When Hg2Mg3S5 [I-4m2, No. 119] (fixed Mg3Hg2Se5 cell) is calculated with r²SCAN, the mean distance to the nearest neighbour is 2.603 Å and the mean distance from the S site to its 4 nearest neighbours is 2.616 Å.